{"formula": "ordered WS1.5Te0.5", "case": "Bi_W center (next to 5 S and 1 Te) in a sheet, 1/12 substitution", "xc": "MACE-MPA-0 (machine-learned potential)", "substitutional energy [eV]": 3.4}
{"formula": "ordered InP0.8Sb0.2", "sg": "I-4m2", "xc": "LDA", "G_VRH [GPa]": 29.86, "E_VRH [GPa]": 77.44, "second-order elastic constant C11 [GPa]": 111.8, "second-order elastic constant C12 [GPa]": 29.51, "second-order elastic constant C13 [GPa]": 50.07}